Calculated properties

crystal, symmetry, system, theory, remark, result
sphalerite (SZn), -, "Vac_{S} defect, total spin moment of 1 μB in the +1 charge state and 0 μB in the 0 charge state", DD-r²SCAN, "one charge is never the lowest (negative U); one vibration describes it poorly; from an extrapolated curve; such barriers missed their lab check, and real ones can be far lower", "classical hole trapping barrier from configuration-coordinate potential energy curves, defect charge 0 before capture 0.01 eV"
"Ru(0001), with a quarter layer of O in hcp hollows (2×2)", -, "C atom (bonded to 3 H and C; 2.6 Å above the adsorbate-free surface's top heavy atom; one of 2 alike) of intact adsorbed SiH2(NEt2)2, coverage 0.57 per nm²", RPBE ΔSCF on r²SCAN+rVV10 geometries, "its lab check passed, but had no case like this; partly dissociated, with a bond stretched by over 18%; at best metastable, as a reacted form is lower; a bond of the surface opens", BE(C 1s) relative to the Fermi edge with single-line experimental calibration 284.50 eV
the aqueous equilibrium [Cd(C4H5O6)(H2O)6]⁺ ⇌ [Cd(C4H4O6)(H2O)5] + H2O + H⁺, -, "ligand, in any protonation state: L-tartrate", r²SCAN-D4/SMD//B3LYP-D4 with no outer waters and a literature proton hydration energy, the same calculation in ωB97M-V/SMD missed its lab check; the method's mean absolute error on like measurements is 4.0 log units, negative base-10 logarithm of the acid dissociation constant at 25 °C 0.6
"(0001)-oriented wurtzite-phase ZnO, surface-hydroxylated to 5.6 bridging OH groups/nm²", -, "surface O atom (bonded to H and Zn, and to Ga of the adsorbate; 0.6 Å above the adsorbate-free surface's top heavy atom) beside the adsorbed product of the step O-H* + Ga(NMe2)3 → O-Ga(NMe2)2* + HNMe2, at a coverage of 0.92/nm²", r²SCAN+rVV10, the slab has an unscreened polarization field; the product may have lower forms, d(O–H) 0.96 Å; d(O–Zn) 1.99 Å; bond length between surface O and adsorbate Ga 1.94 Å
HfSiO4, I41/amd, "N on O's site, net spin 0 μB at charge +5 and 1 μB at charge +4, in a metastable form at charge +4", HISS, "it has rearranged away from the named sites; the same atoms are lower as another defect; an unsure charge correction; one vibration describes it poorly; such barriers missed their lab check, and real ones can be far lower", "classical hole trapping barrier from configuration-coordinate potential energy curves, defect charge +4 before capture 1.11 eV"
amorphous In-Ga oxide (In:Ga = 1:1), -, "Ga atom (with a share of the trapped electrons; neighbours O at 1.90, 1.90 and 2.00 Å; nearest metal Ga at 2.55 Å; 1.46 Å from the defect) at an O vacancy (charge 0; the missing O was bonded to 1 In and 2 Ga; nearest metals Ga at 1.5 Å, Ga at 1.7 Å, In at 2.3 Å, In at 3.5 Å and In at 3.6 Å)", LAK on r²SCAN geometries, "such values missed their lab check; a learned potential made the glass; the sign means little, as η is near 1", ⁷¹Ga NMR quadrupolar coupling parameter C_Q 26.1 MHz; electric-field-gradient (EFG) asymmetry η 0.98
Si(100) 2×1 with both atoms of every dimer bearing one Br, -, "etch step (*Si)2SiBr2 + Br(g) → (*Si)SiBr3 + *Si• (Br• breaking the Si-Si back bond; once the site has reacted with 1 Br2), surface unit cell of 1.18 nm²", r²SCAN+rVV10, this method missed its lab check on barriers; includes the strain of a crowded layer; its electronic state is in doubt; one ligand starts as a bridge to another atom; semilocal DFT tends to lower or remove radicals' barriers, "E_a,overall (largest rise from any state to a later one) 0.61 eV"
"Hf(NEtMe)4 adsorbed on Ge(100)-(2×1), with one Cl on each dimer atom", -, "non-dissociative adsorption, θ = 0.39 nm⁻²", rev-vdW-DF2//r²SCAN+rVV10, "not checked against measurements; the gap nearly closes, so it's sensitive to the cell and method; at best metastable, as a reacted form is lower in r2SCAN+rVV10", adsorption energy E_ads (negative = exothermic) -0.70 eV
reaction Zr(CH3CH(CH2)CH3)Cp2Cl* + H* → ZrCp2Cl* + CH3CH(CH3)CH3* on Al-terminated D023-ZrAl3(110), -, -, rev-vdW-DF2, "the saddle is only one stage's, and another may be higher; DFT didn't follow the whole path", "d_TS(Zr-C), breaking bond 2.46 Å; carbon-hydrogen distance in the activated complex (bond being formed) 1.53 Å; magnitude of the TS imaginary frequency with the slab atoms held fixed 1278 cm-1; q_ads(TS), net Bader charge -0.51 e; zero-point energy contribution to the forward activation barrier -0.04 eV"
alpha-quartz GeO2, P3121, "S on O's site next to a vacancy of O, in the lowest form on its migration path", r2SCAN, a rival form or path lies close; depends on the cell's size; not checked against measurements, "V_rel (q = +2, E_F = VBM) -3.9 Å3; relaxation volume for q = +2, E_F at the CBM 9.5 Å3"
amorphous In-Ga-Zn oxide (In:Ga:Zn = 3:1:2), -, "O atom (bonded to 3 In and 1 Zn; 2.89 Å from the defect) at an O vacancy (charge 0; the missing O was bonded to 3 In and 1 Ga; nearest metals In at 1.5 Å, Ga at 1.8 Å, In at 2.3 Å, In at 2.4 Å and Zn at 3.0 Å)", r2SCAN, such values missed their lab check; a learned potential made the glass; it may ionize in a larger cell, C_Q(¹⁷O) -3.38 MHz; electric-field-gradient (EFG) asymmetry η 0.40
gaseous CH3, -, name: methyl radical, binary-encounter-Bethe (BEB) theory on G0W0 levels//ωB97X-D3(BJ), not checked against measurements, "σ_ion (total, electron impact, 10 eV) 0.0185 Å²; σ_ion (total, electron impact, 12 eV) 0.168 Å²; σ_ion (total, electron impact, 15 eV) 0.372 Å²; σ_ion (total, electron impact, 20 eV) 1.11 Å²; σ_ion (total, electron impact, 30 eV) 2.21 Å²; σ_ion (total, electron impact, 50 eV) 3.09 Å²"
c-BN, -, "Ti_{B}-Vac_{B} associate, lowest-energy structure on the migration pathway", r2SCAN, not checked against measurements, "minimum principal component of the elastic dipole tensor, charge state -2, Fermi level at the valence band maximum (positive for expansion) 9.0 eV; intermediate principal value of the elastic dipole tensor (positive = expansive) for charge state -2, Fermi level at the VBM 33.9 eV; highest principal component of the elastic dipole tensor, P_max (charge state -2, Fermi level at the valence band maximum, positive for expansion of the host) 43.3 eV"
"short-circuited Ir/PbZr0.5Ti0.5O3/Ir heterostructure (tetragonal P4mm film, all layers (001)-oriented)", -, "17-cation-plane film ending in (Zr,Ti)O2, chemically ordered alloy, fcc Ir lattice-matched to the film, atomically abrupt single-domain model", TASK on r²SCAN+rVV10 geometries, "not checked against measurements; carriers spilled into the film in r2SCAN+rVV10, so barriers and fields reflect a pinned band edge, not the interface", out-of-plane E-field in the film (negative if depolarizing) -4.3 MV/cm
germanium at the coincidence interface joining the (111) face of copper to the tantalum-terminated (0001) face of trigonal Ta2N, -, "substitution at the most open Cu site, coverage one solute per 0.72 nm², 13 and 9 surface cells matched, relative rotation 13.9°, Ta2N strained -1.2% and -1.2%", r2SCAN, "not checked against measurements; an idealized interface, with no sites tried inside the Ta2N", "dopant or impurity segregation energy, bulk Cu substitutional site as zero (negative if trapped) -0.24 eV"
"Be-doped layered hexagonal ZnO (25% of cation sites, layers held flat)", -, "in-plane lattice fixed to that of wurtzite (0001) at +3% biaxial strain, one Zn36Be12O48 special quasirandom structure", LDA, not checked against measurements, cell parameter a 3.146 Å; c 4.658 Å
"SnF3(OSi(OH)3) → SnF3(OP(O)(OH)2) step in water (H3PO4 consumed, Si(OH)4 produced)", -, "undissociated solutes at 1 mol L⁻¹ in pure water, no explicit solvent molecules", ωB97M-V/C-PCM//B3LYP-D4, checked against only a few measurements, reaction Gibbs energy Δ_rG at 25 °C 13.0 kJ mol⁻¹
arsenic vacancy (V_As) in the vicinity of the Al2O3/In0.5Ga0.5As(110) interface, -, "In0.5Ga0.5As side of interface 1 (upper (110) face, against Al2O3), 5.0 Å deep, coordinated by 2 Ga + 2 In", r2SCAN, one site in one model; one charge is only metastable; includes a wider rearrangement of the stack; the same calculation in HSE06 missed its lab check, defect transition level (+1/0) above E_V of In0.5Ga0.5As 0.47 eV; defect transition level (+1/-1) above E_V of In0.5Ga0.5As 0.27 eV
Si4O5N2/Si(001) stack, -, "Si atom (bonded to 1 H at 1.47 Å, 1 N at 1.71 Å and 2 Si at 2.33 to 2.35 Å; bonded to the added H; 1.2 Å into the Si from the interface) at interstitial H (charge 0; spin moment 1 μB; at the interface) in a stack", PBEsol ΔSCF on HSE06 geometries, atoms' shifts narrowly missed their lab check; one small model of the interface; the mean of any spin-split line; atoms move off their sites; the frozen core made Si's shifts 12% too large in test molecules, Si 2p core-level shift relative to the same atom in the defect-free structure -0.91 eV
amorphous oxide with a metal composition of In:Ga:Zn = 1:3:6, -, "O atom (neighbours Ga at 1.83 Å (which has 4 O), Ga at 1.89 Å (4 O), In at 2.25 Å (6 O)), no defects, quench #5, broadening = 1 eV, energy calibrated to expt. ZnO peak", r²SCAN with half a core hole, not checked against measurements; a learned potential made the glass, cross section at the 1st of 3 maxima in the O K-edge NEXAFS spectrum 1.05 Mb; O K-edge absorption cross section at the 2nd of 3 peaks 1.07 Mb; photoabsorption cross-section σ at the 3rd of 3 O K-edge peaks 0.42 Mb
Sb2Te3, -, "recoiling Te atom, tetradymite structure, bonded to 6 Sb, 140-atom cell at 0 K, at r2SCAN+rVV10's lattice, kicked about 3° off the line of one of its bonds, towards that neighbour, 3° from pointing at a bonded neighbour, 132° from the c axis, on a line that passes 0.2 Å from the Sb atom 3.2 Å ahead", r²SCAN molecular dynamics, -, max. PKA displacement (E_PKA = 6.91 eV) 1.18 Å; max. PKA displacement (E_PKA = 8.29 eV) 1.23 Å; max. PKA displacement (E_PKA = 9.09 eV) 1.27 Å; max. PKA displacement (E_PKA = 9.95 eV) 1.30 Å
Bi2 cluster on Co(0001), -, "minimum-energy configuration found, non-reacted with the surface", r²SCAN+rVV10, this method missed its lab check, "average adatom–adatom binding energy per atom of the cluster, isolated-adatom reference (positive = attractive) 0.04 eV; single-atom removal energy, referenced to an isolated adatom on the surface 0.08 eV"
Ag_Al at the (211) twin boundary in θ-CuAl2, -, number of solute atoms per unit GB area = 2.71 nm⁻², LAK + Landauer transport, the same calculation in r2SCAN missed its lab check on pure metals' clean boundaries; may include another fault beside the boundary; may not be converged, ΔRA relative to the clean boundary 0.272 fΩ m²; specific resistance 1.22 fΩ m²; average electron reflection coefficient 53.2 %; specific Landauer conductance (per unit area) 0.4363 ×10¹⁵ S/m²
amorphous oxide with a metal composition of In:Ga:Zn = 2:1:3, -, nearest metal to an H on metal at an O vacancy holding one H (charge -1; with two electrons trapped on metals), HSE06 ΔSCF on r²SCAN geometries, not checked against measurements; a learned potential made the glass; most sites may ionize in a larger cell; some sites aren't minima in HSE06; some sites include a lasting rearrangement of the glass; most sites are probably less stable than at charge +1, 1σ spread of the Ga 2p core-level binding-energy shift over 4 sites where that atom is Ga 0.22 eV; 1σ spread of the In 3d core-level binding-energy shift over 8 sites where that atom is In 0.41 eV; 1σ spread of the Zn 2p core-level binding-energy shift over 11 sites where that atom is Zn 0.27 eV